First-principles data

crystal; space group; method; result; experiment
monoclinic Ba2CuMn2F14; #15; r2SCAN+U; magnetisation 0.22 T; -
AuRu2O3F6; Cm; r2SCAN; magnetisation 0.067 T; -
tetragonal CuRu2O6; #136; r2SCAN+U; "magnetisation 0.054 T; spin polarisation at Fermi level 26 %"; -
triclinic SrAg2InF8; #2; r2SCAN; magnetisation 0.068 T; -
monoclinic CoPt; #8; r2SCAN; "magnetisation 1.06 T; spin polarisation at Fermi level -62 %"; CoPt (L1_0, P4/mmm): saturation magnetisation = 1.01 T (298 K)
orthorhombic RaCuAmS3; #63; r2SCAN; "magnetisation 0.47 T; spin polarisation at Fermi level 100 %"; -
cubic VMnFeCo; #216; r2SCAN; "magnetisation 1.17 T; spin polarisation at Fermi level 77 %"; -
monoclinic Y2CuB4O10; #14; r2SCAN; magnetisation 0.075 T; -